| Formula | Case | Theory | Remark | Result |
|---|---|---|---|---|
| amorphous oxide of In and Zn in the atomic ratio 1:1 | O atom (bonded to 1 In and 3 Zn; 3.73 Å from the defect) at interstitial H (charge -1; as a hydroxyl; nearest metals In at 2.6 Å, Zn at 2.6 Å, In at 2.6 Å, In at 2.9 Å and Zn at 2.9 Å) | DFT (r2SCAN) | such values missed their lab check; a learned potential made the glass; metals trap two of the electrons, and in HSE06 such forms are almost never as stable as charge +1; includes a lasting rearrangement of the glass | nuclear quadrupole coupling constant C_Q of ¹⁷O 3.61 MHz; quadrupole asymmetry parameter η 0.40 |
| amorphous In-Ga oxide (In:Ga = 1:5) | O atom (bonded to 2 In and 1 Ga at 1.80 to 2.18 Å), defect-free, quenched sample 8 | HSE06 on r2SCAN geometries | such values missed their lab check; a learned potential made the glass | nuclear quadrupole coupling constant C_Q of ¹⁷O 3.97 MHz |
| amorphous oxide of Ga and Zn in the atomic ratio 1:1 | O atom (bonded to 2 Ga and 2 Zn; to 2 Ga and 1 Zn without the defect; 2.59 Å from the defect) at interstitial H (charge -1; as H on metal; nearest metals Ga at 1.6 Å, Zn at 2.2 Å, Ga at 2.5 Å, Zn at 2.9 Å and Zn at 3.0 Å) | DFT (r2SCAN) | such values missed their lab check; a learned potential made the glass; usually not the lowest form at this charge | nuclear quadrupole coupling constant C_Q of ¹⁷O 3.34 MHz; quadrupole asymmetry parameter η 0.48 |
| amorphous oxide of In and Ga in the atomic ratio 1:1 | O atom (bonded to 2 In and 2 Ga; 3.54 Å from the defect) at interstitial H (charge -1; as a hydroxyl; nearest metals Ga at 2.4 Å, Ga at 2.6 Å, Ga at 2.6 Å, In at 2.7 Å and In at 3.4 Å) | HSE06 on r2SCAN geometries | such values missed their lab check; a learned potential made the glass; metals trap two of the electrons, and in HSE06 such forms are almost never as stable as charge +1 | nuclear quadrupole coupling constant C_Q of ¹⁷O 1.23 MHz |